Relaxed structures from a DFT study of Er on Al's site in Al7BN8 (Cm)

They can include metastable forms and reference structures, such as a clean host or a free molecule. Learned potentials proposed many of the starting structures, and made any amorphous part.

A periodic cell (Al104B15ErN120, charge -2), relaxed in r2SCAN with forces of up to 0.15 eV/Å left:
240
Lattice="9.7746 -9.1373 5.2844 -9.7746 -9.1373 -5.2844 4.8652 -9.1373 -10.5552" pbc="T T T"
Al -0.061 -13.767 -13.174
Al 0.056 -22.851 -13.142
N -1.849 -19.76 -13.101
Al 0.055 -19.784 -13.143
Al -4.864 -16.736 -13.106
Al -0.006 -16.698 -13.098
N -1.842 -17.056 -12.747
Al -2.301 -15.186 -12.382
N 0.813 -21.324 -12.292
N 0.646 -18.272 -12.279
N -4.202 -15.226 -12.296
N 0.86 -15.216 -12.264
B -2.443 -18.283 -12.156
N 2.978 -21.317 -10.681
N 2.986 -15.228 -10.666
N 3.088 -24.338 -10.559
N -1.936 -18.345 -10.565
Al -0.036 -18.28 -10.567
Al -4.867 -15.222 -10.584
N -1.761 -15.198 -10.554
Al -0.037 -12.181 -10.578
N -1.933 -12.122 -10.622
Al 0.11 -21.32 -10.539
N 3.125 -18.27 -10.543
Al 0.108 -15.218 -10.541
N 3.121 -12.186 -10.55
Al 2.484 -19.762 -9.659
Al 2.474 -16.782 -9.66
Al -2.393 -16.707 -9.675
Al -2.402 -13.717 -9.669
Al 2.479 -13.673 -9.657
Al 2.471 -10.7 -9.661
N 5.26 -25.915 -9.634
Al 2.483 -22.864 -9.644
N 5.504 -22.825 -9.636
N 0.605 -19.776 -9.642
N 5.48 -19.816 -9.632
N 0.594 -16.777 -9.647
N -4.281 -16.724 -9.647
N 5.49 -16.729 -9.637
N -4.285 -13.719 -9.648
N 0.603 -13.669 -9.641
N 5.488 -13.734 -9.638
N 0.597 -10.685 -9.647
N 5.492 -10.64 -9.645
Al 4.989 -22.84 -7.856
Al 0.066 -19.814 -7.867
Al 4.935 -19.761 -7.854
Al 9.813 -19.822 -7.856
Al 4.94 -16.752 -7.863
Al 0.055 -16.737 -7.874
Al 9.827 -16.743 -7.859
Al -4.818 -13.693 -7.873
Al 0.057 -13.711 -7.872
Al 4.944 -13.695 -7.863
N -6.745 -10.829 -7.854
Al -4.832 -10.666 -7.863
Al 4.957 -10.673 -7.858
Al 0.064 -10.643 -7.87
N 3.043 -22.969 -7.806
N 7.904 -19.83 -7.79
N 3.019 -19.661 -7.813
N 3.023 -16.873 -7.818
N -1.861 -16.617 -7.808
N 7.912 -16.605 -7.798
N 7.912 -13.852 -7.799
N -1.859 -13.825 -7.808
N 3.027 -13.577 -7.815
N 3.03 -10.781 -7.818
N -1.847 -10.52 -7.792
N 3 -7.481 -7.771
N 7.84 -22.471 -7.675
N 0.661 -21.32 -7.001
Al 2.505 -21.324 -6.997
N 5.656 -21.265 -6.994
N 10.395 -21.349 -7.01
B 7.313 -21.242 -6.965
N 0.803 -18.272 -7.029
B 2.44 -18.278 -7.015
N 10.573 -18.278 -7.021
N 5.526 -18.249 -6.988
Al 7.37 -18.232 -6.969
N -4.071 -15.226 -7.025
B -2.439 -15.226 -7.013
N 0.645 -15.225 -7.01
Al 2.486 -15.227 -7.007
N 5.696 -15.225 -7.018
B 7.338 -15.227 -7.007
N 10.415 -15.23 -7
B -7.316 -12.205 -7.025
N -4.234 -12.18 -7.005
Al -2.393 -12.175 -6.995
N 0.812 -12.176 -7.03
B 2.446 -12.171 -7.015
N 5.532 -12.193 -6.993
Al 7.377 -12.209 -6.979
N 5.667 -9.159 -6.984
N -4.039 -9.136 -7.041
B -2.428 -9.133 -7.01
N 0.65 -9.139 -6.992
Al 2.491 -9.142 -6.976
N 2.966 -18.278 -5.428
N 12.716 -18.296 -5.421
N -1.914 -15.228 -5.408
N 7.87 -15.23 -5.397
N -6.789 -12.241 -5.428
N 2.968 -12.171 -5.433
N -6.539 -9.335 -5.386
N -1.912 -9.131 -5.393
N 2.992 -6.091 -5.405
N 3.121 -21.325 -5.268
Al 4.997 -21.301 -5.252
Al 0.116 -18.275 -5.271
Al 4.867 -18.261 -5.275
Al 9.898 -18.268 -5.256
Al -0.017 -15.228 -5.293
N 3.125 -15.228 -5.286
Al 5.004 -15.227 -5.261
Al 9.774 -15.232 -5.273
Al -4.892 -12.187 -5.286
N -1.751 -12.181 -5.271
Al 0.12 -12.175 -5.275
Al 4.869 -12.191 -5.279
Al -4.711 -9.184 -5.287
Al -0.014 -9.129 -5.277
Al 0.11 -6.095 -5.256
N 8.016 -18.25 -5.243
N 8.007 -12.202 -5.244
Al 5.001 -9.15 -5.237
N 3.123 -9.144 -5.247
N 0.603 -19.821 -4.37
Al 2.483 -19.835 -4.391
N 5.481 -19.751 -4.351
Al -2.394 -16.786 -4.374
N 5.499 -16.766 -4.359
Al 7.377 -16.768 -4.355
N 0.603 -16.726 -4.381
Al 2.487 -16.726 -4.397
N 10.406 -16.725 -4.356
Al 12.311 -16.717 -4.366
N -4.275 -13.687 -4.368
Al -2.395 -13.67 -4.381
N 0.598 -13.725 -4.387
Al 2.478 -13.722 -4.423
N 5.498 -13.685 -4.362
Al 7.377 -13.69 -4.358
N 10.375 -13.728 -4.351
Al -7.255 -10.695 -4.393
N -4.237 -10.715 -4.356
Al -2.374 -10.697 -4.362
N 0.605 -10.634 -4.361
Al 2.488 -10.633 -4.36
N -4.334 -7.613 -4.368
Al -2.439 -7.581 -4.359
N 0.621 -7.637 -4.362
Al 2.501 -7.641 -4.371
N 0.615 -4.548 -4.365
Al 2.498 -4.544 -4.379
Al 7.366 -19.732 -4.342
N 5.471 -10.706 -4.339
Al 7.355 -10.737 -4.318
Er -7.189 -7.589 -4.301
Al 0.077 -16.76 -2.595
Al 9.857 -16.758 -2.58
N 3.041 -16.672 -2.591
Al 4.948 -16.735 -2.575
N 3.03 -13.774 -2.63
Al 0.064 -13.682 -2.603
Al 4.947 -13.72 -2.581
Al 9.839 -13.695 -2.574
Al 0.078 -10.672 -2.576
Al 4.942 -10.657 -2.564
Al 0.069 -7.604 -2.588
Al 4.961 -7.624 -2.587
Al 0.078 -4.585 -2.584
N -1.846 -16.879 -2.535
N 7.939 -16.867 -2.517
N -1.85 -13.572 -2.542
N 7.925 -13.586 -2.512
N -1.833 -10.785 -2.521
N 7.921 -10.805 -2.495
N 3.029 -10.534 -2.512
N 3.044 -7.742 -2.527
N -1.84 -7.493 -2.53
N -1.821 -4.695 -2.522
N 3.039 -4.463 -2.536
Al 2.512 -18.313 -1.758
N 0.791 -15.212 -1.779
B 2.457 -15.136 -1.791
N 0.662 -18.278 -1.727
Al -2.386 -15.224 -1.726
N 5.542 -15.227 -1.707
Al 7.375 -15.229 -1.69
N 10.586 -15.222 -1.724
B 12.222 -15.233 -1.71
B -2.426 -12.181 -1.723
N 0.662 -12.185 -1.719
Al 2.505 -12.198 -1.687
N 5.705 -12.185 -1.73
B 7.341 -12.185 -1.702
Al -2.391 -9.133 -1.713
N 0.825 -9.134 -1.74
B 2.457 -9.144 -1.719
N 5.541 -9.137 -1.718
Al 7.382 -9.137 -1.711
B -2.427 -6.081 -1.712
N 0.666 -6.097 -1.718
Al 2.506 -6.102 -1.709
Al -2.409 -3.064 -1.72
N 0.826 -3.052 -1.747
N 2.998 -15.056 -0.398
N 7.88 -12.184 -0.117
N 2.981 -9.14 -0.125
Al 0.098 -15.201 -0.003
Al 4.835 -15.175 0.037
N 8.009 -15.234 0.039
Al 0.025 -12.193 0.009
N 3.136 -12.183 0.044
Al 5.006 -12.176 0.029
Al 9.771 -12.187 -0.001
Al 0.134 -9.138 0.017
Al 4.878 -9.14 0
N 8.015 -9.138 0.018
Al 0.007 -6.095 0
N 3.14 -6.109 0.018
Al 5.015 -6.096 0.017
Al 0.133 -3.052 0.01
N 5.534 -13.691 0.919
Al 7.383 -13.731 0.928
Al 2.499 -10.698 0.929
N 5.503 -10.625 0.92
Al 7.379 -10.633 0.91
Al 2.503 -7.594 0.912
N 5.5 -7.641 0.917
Al 2.502 -4.622 0.909
Al 2.578 -13.747 0.991
Al 9.842 -10.655 2.695
N 7.925 -10.545 2.752
B 7.332 -9.149 3.557
Al 9.741 -9.156 5.266

A periodic cell (Al104B15ErN120, charge -1, atomic moments summing to 0.5 μB), relaxed in r2SCAN with forces of up to 0.11 eV/Å left:
240
Lattice="9.7746 -9.1373 5.2844 -9.7746 -9.1373 -5.2844 4.8652 -9.1373 -10.5552" pbc="T T T"
Al 0.052 -22.856 -13.139
Al 0.059 -19.795 -13.138
N -1.847 -19.727 -13.094
Al -4.878 -16.736 -13.107
Al 0.047 -16.745 -13.076
Al 0.007 -13.719 -13.148
N -1.809 -16.988 -12.755
N 0.811 -21.329 -12.288
N 0.657 -18.293 -12.262
N -4.22 -15.228 -12.283
Al -2.351 -15.205 -12.277
N 0.827 -15.216 -12.27
B -2.43 -18.253 -12.155
N 2.973 -21.319 -10.677
N 2.971 -15.229 -10.672
N -1.926 -12.155 -10.65
N 3.084 -24.34 -10.554
N -1.932 -18.328 -10.576
Al -0.03 -18.286 -10.551
Al -4.888 -15.225 -10.566
Al 4.864 -15.232 -10.554
Al -0.028 -12.181 -10.563
Al 0.11 -21.322 -10.535
N 3.124 -18.273 -10.534
N -1.766 -15.202 -10.51
Al 0.106 -15.222 -10.526
N 3.122 -12.185 -10.541
Al 2.476 -16.785 -9.651
Al 2.473 -10.698 -9.652
N 5.269 -25.914 -9.631
Al 2.472 -22.867 -9.644
N 5.497 -22.823 -9.635
N 0.605 -19.78 -9.633
Al 2.484 -19.766 -9.65
N 5.481 -19.819 -9.633
N 0.594 -16.779 -9.639
N -4.285 -16.724 -9.638
Al -2.4 -16.713 -9.641
N 5.484 -16.728 -9.635
N -4.288 -13.724 -9.64
Al -2.407 -13.717 -9.638
N 0.603 -13.673 -9.635
Al 2.481 -13.673 -9.649
N 5.483 -13.736 -9.636
N 0.597 -10.685 -9.64
N 5.493 -10.636 -9.641
Al 4.963 -22.85 -7.857
Al 0.063 -19.815 -7.858
Al 4.941 -19.777 -7.855
Al 9.82 -19.813 -7.854
Al 4.942 -16.76 -7.859
Al 0.058 -16.74 -7.862
Al 9.824 -16.744 -7.858
Al -4.825 -13.695 -7.864
Al 0.06 -13.711 -7.862
Al 4.946 -13.693 -7.859
N -6.744 -10.828 -7.852
Al -4.829 -10.673 -7.869
Al 4.961 -10.665 -7.855
Al 0.061 -10.646 -7.864
N 3.032 -22.973 -7.805
N 7.908 -19.881 -7.793
N 3.024 -19.671 -7.806
N 3.024 -16.877 -7.81
N -1.858 -16.622 -7.793
N 7.909 -16.621 -7.799
N -1.857 -13.823 -7.793
N 7.91 -13.846 -7.797
N 3.029 -13.578 -7.808
N 3.032 -10.777 -7.81
N -1.85 -10.528 -7.8
N 2.992 -7.482 -7.771
N 7.88 -22.589 -7.727
N 0.654 -21.324 -6.995
Al 2.496 -21.327 -6.993
N 5.678 -21.298 -7.005
B 7.323 -21.289 -6.981
N 10.406 -21.33 -6.996
N 0.808 -18.276 -7.021
B 2.442 -18.279 -7.006
N 5.53 -18.265 -6.992
Al 7.372 -18.258 -6.974
N 10.573 -18.277 -7.018
N -4.071 -15.228 -7.02
B -2.439 -15.228 -6.998
N 0.648 -15.226 -7.003
Al 2.489 -15.229 -6.998
N 5.696 -15.228 -7.018
B 7.332 -15.23 -7.002
N 10.41 -15.232 -6.997
B -7.32 -12.207 -7.022
N -4.236 -12.181 -7.001
Al -2.395 -12.175 -6.985
N 0.814 -12.177 -7.024
B 2.447 -12.173 -7.008
N 5.534 -12.185 -6.994
Al 7.378 -12.197 -6.979
N -4.044 -9.139 -7.043
B -2.433 -9.136 -7.015
N 0.643 -9.14 -6.988
Al 2.482 -9.142 -6.974
N 5.685 -9.139 -6.986
N 2.969 -18.279 -5.418
N 12.713 -18.294 -5.415
N -1.914 -15.229 -5.4
N 7.865 -15.232 -5.398
N -6.791 -12.239 -5.423
N 2.97 -12.171 -5.425
N -6.543 -9.335 -5.383
N -1.923 -9.131 -5.394
N 2.979 -6.094 -5.4
N 3.124 -21.33 -5.268
Al 5.001 -21.313 -5.256
Al 0.118 -18.275 -5.263
Al 4.87 -18.269 -5.278
Al 9.898 -18.27 -5.253
Al 14.603 -18.294 -5.287
Al -0.015 -15.229 -5.286
N 3.128 -15.229 -5.276
Al 5.006 -15.229 -5.262
Al 9.768 -15.234 -5.273
Al -4.893 -12.191 -5.283
N -1.75 -12.183 -5.264
Al 0.122 -12.177 -5.269
Al 4.871 -12.188 -5.281
Al -4.711 -9.191 -5.289
Al -0.021 -9.132 -5.274
Al 0.105 -6.095 -5.253
N 8.017 -18.264 -5.25
N 8.008 -12.194 -5.247
N 3.122 -9.138 -5.249
Al 5 -9.144 -5.238
N 0.604 -19.824 -4.367
Al 2.485 -19.84 -4.391
N 5.487 -19.764 -4.358
Al 7.37 -19.749 -4.356
Al -2.394 -16.786 -4.368
N 5.498 -16.773 -4.364
Al 7.377 -16.778 -4.362
N 0.606 -16.726 -4.371
Al 2.49 -16.723 -4.385
N 10.397 -16.727 -4.353
Al 12.297 -16.718 -4.364
N -4.275 -13.688 -4.363
Al -2.395 -13.671 -4.374
N 0.602 -13.727 -4.378
Al 2.481 -13.724 -4.414
N 5.498 -13.683 -4.366
Al 7.377 -13.686 -4.363
Al -7.258 -10.696 -4.388
N -4.24 -10.715 -4.352
Al -2.376 -10.7 -4.359
N 0.604 -10.633 -4.359
Al 2.486 -10.629 -4.364
N -4.355 -7.605 -4.36
Al -2.441 -7.584 -4.362
N 0.607 -7.638 -4.358
Al 2.489 -7.644 -4.366
N 0.604 -4.548 -4.36
Al 2.489 -4.544 -4.375
N 10.368 -13.73 -4.349
N 5.474 -10.7 -4.343
Al 7.357 -10.729 -4.323
Er -7.191 -7.603 -4.311
Al 0.08 -16.757 -2.587
Al 9.851 -16.762 -2.579
N 3.044 -16.656 -2.567
Al 4.952 -16.74 -2.584
N 3.032 -13.778 -2.611
Al 0.065 -13.684 -2.597
Al 4.95 -13.716 -2.59
Al 9.834 -13.695 -2.572
Al 0.077 -10.673 -2.576
Al 4.942 -10.652 -2.569
Al 0.06 -7.604 -2.583
Al 4.954 -7.625 -2.578
Al 0.071 -4.584 -2.58
N -1.844 -16.878 -2.527
N 7.934 -16.873 -2.52
N -1.849 -13.575 -2.533
N 7.921 -13.584 -2.514
N -1.833 -10.789 -2.519
N 7.918 -10.802 -2.495
N 3.028 -10.527 -2.518
N 3.037 -7.742 -2.523
N -1.858 -7.493 -2.528
N -1.839 -4.696 -2.52
N 3.033 -4.462 -2.532
Al 2.511 -18.315 -1.759
N 0.805 -15.21 -1.761
B 2.464 -15.131 -1.77
N 0.664 -18.276 -1.722
Al -2.392 -15.225 -1.722
N 5.551 -15.227 -1.726
Al 7.384 -15.232 -1.701
N 10.577 -15.224 -1.722
B 12.21 -15.235 -1.706
B -2.427 -12.187 -1.719
N 0.661 -12.184 -1.717
Al 2.503 -12.182 -1.701
N 5.702 -12.185 -1.732
B 7.337 -12.185 -1.706
Al -2.38 -9.145 -1.704
N 0.819 -9.134 -1.738
B 2.452 -9.137 -1.721
N 5.539 -9.138 -1.714
Al 7.38 -9.139 -1.699
B -2.431 -6.082 -1.711
N 0.656 -6.097 -1.716
Al 2.497 -6.101 -1.705
Al -2.395 -3.052 -1.71
N 0.821 -3.052 -1.743
N 3.021 -15.041 -0.347
N 7.869 -12.187 -0.114
N 2.979 -9.134 -0.123
Al 0.086 -15.204 0.001
Al 4.873 -15.177 -0.004
N 7.999 -15.236 0.036
Al 0.011 -12.187 0.005
N 3.137 -12.158 0.03
Al 5.009 -12.172 0.025
Al 9.764 -12.186 0.004
Al 0.133 -9.138 0.021
Al 4.878 -9.137 0.003
N 8.017 -9.139 0.025
N 3.137 -6.107 0.019
Al 5.013 -6.096 0.022
Al 0.134 -3.05 0.017
Al 2.54 -13.683 0.935
N 5.515 -13.703 0.927
Al 7.381 -13.733 0.925
Al 2.497 -10.683 0.922
N 5.502 -10.627 0.922
Al 7.38 -10.631 0.915
Al 2.497 -7.589 0.914
N 5.5 -7.641 0.92
Al 2.498 -4.623 0.912
Al 9.845 -10.653 2.699
N 7.927 -10.542 2.755
B 7.334 -9.146 3.56

A periodic cell (Al104B15ErN120, charge +1, atomic moments summing to 0.8 μB), relaxed in r2SCAN with forces of up to 0.10 eV/Å left:
240
Lattice="9.7746 -9.1373 5.2844 -9.7746 -9.1373 -5.2844 4.8652 -9.1373 -10.5552" pbc="T T T"
Al 0.054 -22.869 -13.14
Al 0.065 -19.821 -13.129
N -1.856 -19.719 -13.069
Al -4.876 -16.754 -13.114
Al 0.154 -16.793 -13.05
N -1.775 -17.072 -12.706
N 0.815 -21.345 -12.289
N 0.87 -15.262 -12.261
N -4.229 -15.241 -12.261
B -2.431 -18.379 -12.192
N 0.681 -18.334 -12.241
Al -2.395 -15.324 -12.186
N 2.973 -21.329 -10.68
N 2.979 -15.239 -10.668
N -1.952 -12.119 -10.696
N -1.913 -18.331 -10.59
Al -0.02 -12.188 -10.588
N 3.102 -12.192 -10.553
N 3.097 -24.355 -10.547
Al 0.12 -21.336 -10.535
Al -0.007 -18.307 -10.531
N 3.134 -18.287 -10.526
Al -4.911 -15.236 -10.546
N -1.751 -15.214 -10.49
Al 0.131 -15.232 -10.524
Al 2.478 -13.677 -9.651
N 0.586 -10.697 -9.656
Al 2.473 -10.699 -9.661
N 5.366 -25.901 -9.621
Al 2.482 -22.874 -9.642
N 5.502 -22.824 -9.644
N 0.614 -19.797 -9.625
Al 2.486 -19.78 -9.647
N 5.483 -19.831 -9.633
N 0.6 -16.79 -9.636
Al 2.486 -16.795 -9.647
N -4.278 -16.731 -9.636
Al -2.398 -16.733 -9.61
N 5.487 -16.731 -9.635
N -4.291 -13.728 -9.637
Al -2.421 -13.724 -9.63
N 0.585 -13.671 -9.646
N 5.48 -13.733 -9.641
N 5.481 -10.639 -9.642
N 8.109 -23.472 -8.215
Al 4.992 -22.857 -7.855
Al 0.067 -19.82 -7.854
Al 4.915 -19.748 -7.874
Al 0.063 -16.746 -7.856
Al 4.937 -16.749 -7.864
Al 9.836 -16.749 -7.86
Al -4.831 -13.696 -7.851
Al 0.058 -13.712 -7.863
Al 4.941 -13.694 -7.866
Al -4.839 -10.667 -7.856
Al 0.067 -10.653 -7.867
Al 4.94 -10.68 -7.864
N 3.065 -22.965 -7.799
Al 9.831 -19.836 -7.843
N 3.024 -19.677 -7.801
N 3.024 -16.882 -7.806
N -1.854 -16.629 -7.784
N 7.919 -16.615 -7.808
N -1.86 -13.816 -7.803
N 7.911 -13.845 -7.801
N 3.023 -13.58 -7.814
N -6.746 -10.802 -7.829
N 3.019 -10.785 -7.818
N -1.85 -10.528 -7.787
N 3.004 -7.49 -7.782
N 7.872 -19.911 -7.731
N 10.357 -21.403 -7.039
N 0.663 -21.327 -6.994
Al 2.496 -21.329 -6.988
N 5.726 -21.259 -6.977
N 0.81 -18.281 -7.017
B 2.438 -18.275 -7.001
N 5.529 -18.26 -6.997
N 10.565 -18.295 -7.015
Al 7.363 -18.195 -6.961
N -4.072 -15.23 -7.021
B -2.444 -15.233 -6.994
N 0.645 -15.227 -7.009
Al 2.484 -15.228 -7.002
N 5.699 -15.227 -7.024
B 7.331 -15.218 -7.003
N 10.415 -15.242 -6.995
B -7.328 -12.191 -7.006
N -4.239 -12.178 -6.999
Al -2.399 -12.177 -6.977
N 0.811 -12.182 -7.028
B 2.442 -12.177 -7.014
N 5.531 -12.188 -7.001
Al 7.371 -12.213 -6.975
N 5.694 -9.161 -6.997
N -4.058 -9.131 -7.031
B -2.435 -9.127 -7
N 0.644 -9.145 -6.996
Al 2.483 -9.148 -6.977
B 7.187 -20.902 -6.766
N 2.967 -18.281 -5.415
N 12.726 -18.287 -5.407
N -1.916 -15.229 -5.406
N 7.867 -15.23 -5.403
N -6.795 -12.208 -5.409
N 2.972 -12.173 -5.429
N -1.929 -9.131 -5.393
N 2.971 -6.095 -5.392
N 3.116 -21.324 -5.257
Al 0.111 -18.28 -5.261
Al 4.862 -18.266 -5.281
Al 9.895 -18.271 -5.253
Al -0.018 -15.227 -5.291
N 3.13 -15.23 -5.283
Al 5.007 -15.227 -5.27
Al 9.769 -15.235 -5.275
Al -4.897 -12.189 -5.278
N -1.754 -12.184 -5.261
Al 0.119 -12.181 -5.272
Al 4.871 -12.186 -5.289
N 8.019 -12.197 -5.252
N -6.584 -9.239 -5.327
Al -4.735 -9.178 -5.279
Al -0.019 -9.14 -5.28
N 3.13 -9.138 -5.256
Al 0.125 -6.102 -5.259
Al 4.971 -21.315 -5.215
N 8.011 -18.258 -5.247
Al 5.004 -9.149 -5.245
N 0.602 -19.822 -4.359
Al 2.476 -19.829 -4.372
N 5.488 -19.76 -4.351
Al -2.398 -16.786 -4.372
N 5.499 -16.776 -4.374
Al 7.378 -16.764 -4.359
N 0.598 -16.727 -4.377
Al 2.477 -16.721 -4.403
N 10.389 -16.731 -4.356
Al 12.277 -16.724 -4.366
N -4.275 -13.685 -4.362
Al -2.394 -13.675 -4.373
N 0.606 -13.729 -4.382
Al 2.482 -13.725 -4.428
N 5.506 -13.681 -4.383
Al 7.382 -13.685 -4.369
Al -7.277 -10.657 -4.382
Al -2.383 -10.703 -4.36
N 5.486 -10.699 -4.35
N 0.607 -10.638 -4.365
Al 2.489 -10.629 -4.376
Al 2.486 -7.655 -4.362
Al -2.418 -7.583 -4.366
N 0.608 -7.647 -4.361
N 0.597 -4.548 -4.361
Al 2.478 -4.543 -4.364
Al 7.363 -19.705 -4.308
N 10.381 -13.74 -4.346
N -4.257 -10.702 -4.348
Al 7.363 -10.743 -4.322
N -4.373 -7.576 -4.345
Er -7.098 -7.465 -4.235
Al -4.778 -4.699 -2.669
Al 0.064 -16.77 -2.597
Al 9.855 -16.765 -2.58
Al 4.953 -16.744 -2.603
N 3.034 -16.636 -2.579
N 3.049 -13.784 -2.619
Al 0.072 -13.696 -2.603
Al 4.968 -13.707 -2.616
Al 9.842 -13.696 -2.573
Al 0.084 -10.685 -2.585
Al 4.949 -10.65 -2.578
Al 0.073 -7.613 -2.585
Al 4.951 -7.629 -2.573
Al 0.075 -4.587 -2.575
N -1.855 -16.889 -2.528
N 7.938 -16.881 -2.522
N -1.842 -13.589 -2.532
N 7.932 -13.582 -2.522
N -1.827 -10.808 -2.523
N 7.925 -10.8 -2.5
N 3.034 -10.529 -2.525
N 3.036 -7.748 -2.518
N -1.851 -7.516 -2.529
N -1.835 -4.714 -2.525
N 3.029 -4.451 -2.525
N 0.814 -15.23 -1.77
B 2.469 -15.209 -1.844
N 5.573 -15.231 -1.773
N 0.653 -18.276 -1.724
Al 2.495 -18.29 -1.731
Al -2.388 -15.234 -1.719
Al 7.406 -15.231 -1.72
N 10.594 -15.226 -1.73
B 12.221 -15.238 -1.704
B -2.421 -12.203 -1.726
N 0.672 -12.196 -1.719
Al 2.511 -12.178 -1.726
N 5.711 -12.183 -1.746
B 7.346 -12.184 -1.714
Al -2.349 -9.176 -1.697
N 0.822 -9.146 -1.739
B 2.451 -9.144 -1.724
N 5.539 -9.142 -1.712
Al 7.38 -9.146 -1.695
B -2.403 -6.112 -1.701
N 0.658 -6.103 -1.718
Al 2.498 -6.1 -1.705
Al -2.413 -3.08 -1.722
N 0.818 -3.051 -1.74
N 3.056 -15.059 -0.43
Al 4.96 -15.166 -0.063
N 7.881 -12.173 -0.124
N 2.977 -9.144 -0.109
Al 0.089 -15.223 -0.008
N 8.018 -15.249 0.018
Al 0 -12.189 -0.01
N 3.157 -12.164 0.021
Al 5.043 -12.177 0.013
Al 9.772 -12.179 0.002
Al 0.141 -9.138 0.019
Al 4.877 -9.139 0.003
N 8.011 -9.142 0.029
Al 0.007 -6.096 0.002
N 3.138 -6.099 0.019
Al 5.014 -6.094 0.023
Al 0.121 -3.05 0.014
Al 2.51 -13.692 0.805
N 5.591 -13.713 0.865
Al 7.439 -13.732 0.899
Al 2.487 -10.693 0.915
N 5.482 -10.634 0.934
Al 7.376 -10.63 0.918
Al 2.499 -7.582 0.908
N 5.497 -7.644 0.917
Al 2.495 -4.611 0.908
Al 9.834 -10.656 2.705
N 7.908 -10.558 2.762
B 7.337 -9.153 3.562
Al 9.764 -9.14 5.279
